Q: What does LAK on r2SCAN geometries give for an O atom (bonded to 3 In; to 2 In and 1 Zn without the defect; 1.68 Å from the defect) at an O vacancy (charge +2; the missing O was bonded to 4 In; nearest metals In at 2.1 Å, In at 2.3 Å, In at 2.3 Å, In at 2.6 Å and Zn at 3.0 Å) in amorphous In-Zn mixed oxide with a molar In-to-Zn ratio of 1:1 (remark: such values missed their lab check; a learned potential made the glass)?
A: The ¹⁷O quadrupolar coupling constant C_Q is -3.82 MHz.

Q: What does LAK on r2SCAN geometries give for an O atom (bonded to 3 In; 3.63 Å from the defect) at interstitial H (charge -1; as a hydroxyl; nearest metals In at 2.4 Å, In at 2.5 Å, Zn at 2.6 Å, Zn at 2.8 Å and Ga at 3.1 Å) in reduced-density amorphous InGaZnO₄ (ρ = 5.24 g cm⁻³) (remark: such values missed their lab check; a learned potential made the glass; metals trap two of the electrons, and in HSE06 such forms are almost never as stable as charge +1; includes a lasting rearrangement of the glass)?
A: The ¹⁷O quadrupolar coupling constant C_Q is 4.25 MHz.

Task: estimate the LAK on r2SCAN geometries result for an O atom (bonded to 2 In and 1 Ga at 1.86 to 2.12 Å) in amorphous multicomponent oxide with In, Ga and Zn cations in a mole ratio of 2:1:2 (defect-free, quenched sample 2) (remark: such values missed their lab check; a learned potential made the glass).
Answer: ¹⁷O quadrupolar coupling constant C_Q 4.09 MHz

Task: estimate the r2SCAN result for an O atom (bonded to 3 Ga at 1.85 to 1.90 Å) in amorphous Ga-Zn mixed oxide with a molar Ga-to-Zn ratio of 5:1 (defect-free, quenched sample 1) (remark: such values missed their lab check; a learned potential made the glass).
Answer: ¹⁷O quadrupolar coupling constant C_Q 6.33 MHz and η_Q 0.26

Task: estimate the HSE06 on r2SCAN geometries result for an O atom (bonded to 3 Ga; 3.60 Å from the defect) at an O vacancy (charge +2; the missing O was bonded to 3 Ga; nearest metals Ga at 2.4 Å, Ga at 2.4 Å, Ga at 3.0 Å, Ga at 3.2 Å and Ga at 3.5 Å) in Ga₂O₃ in the amorphous state (remark: such values missed their lab check; a learned potential made the glass; includes a lasting rearrangement of the glass).
Answer: ¹⁷O quadrupolar coupling constant C_Q 6.11 MHz

Task: estimate the LAK on r2SCAN geometries result for an O atom (bonded to 2 In and 2 Zn; 2.93 Å from the defect) at an O vacancy (charge 0; the missing O was bonded to 1 In, 1 Ga and 2 Zn; nearest metals Ga at 1.7 Å, In at 1.9 Å, Zn at 2.0 Å, Zn at 2.6 Å and Ga at 2.8 Å) in amorphous multicomponent oxide with In, Ga and Zn cations in a mole ratio of 2:1:3 (remark: such values missed their lab check; a learned potential made the glass; it may ionize in a larger cell; the sign means little, as η is near 1).
Answer: ¹⁷O quadrupolar coupling constant C_Q -3.02 MHz

Task: estimate the r2SCAN result for an O atom (bonded to 2 In and 1 Ga; 3.13 Å from the defect) at an O vacancy (charge 0; the missing O was bonded to 1 In and 2 Ga; nearest metals In at 1.5 Å, Ga at 1.7 Å, Ga at 2.8 Å, Zn at 3.2 Å and Zn at 3.3 Å) in amorphous multicomponent oxide with In, Ga and Zn cations in a mole ratio of 2:1:1 (remark: such values missed their lab check; a learned potential made the glass).
Answer: ¹⁷O quadrupolar coupling constant C_Q 5.86 MHz and η_Q 0.43

Task: estimate the HSE06 on r2SCAN geometries result for an O atom (bonded to 1 Ga and 2 Zn; to 1 In, 1 Ga and 2 Zn without the defect; 2.74 Å from the defect) at an O vacancy (charge +2; the missing O was bonded to 1 In, 1 Ga and 2 Zn; nearest metals Zn at 2.3 Å, Zn at 2.3 Å, Ga at 2.9 Å, Ga at 3.2 Å and In at 3.7 Å) in amorphous multicomponent oxide with In, Ga and Zn cations in a mole ratio of 4:2:3 (remark: such values missed their lab check; a learned potential made the glass; includes a lasting rearrangement of the glass).
Answer: ¹⁷O quadrupolar coupling constant C_Q 5.05 MHz